DFT results

- NbHf2LaO8 [I-4]: TPSSh computed smallest direct gap 4.623 eV
- ordered WS1.25Se0.75 [P3m1]: SOGGA11 computed smallest direct gap 0.811 eV
- AgCd2AlTe4 [I-42m]: WC computed smallest direct gap 0.769 eV
- Al2MgSe4 [I-42m], (001) in-plane biaxial strain of +1.5%: HSE06 computed smallest direct gap 3.052 eV, energy relative to the unstrained cell 2.855 meV/atom, mean in-plane stress, positive in tension 1.176 GPa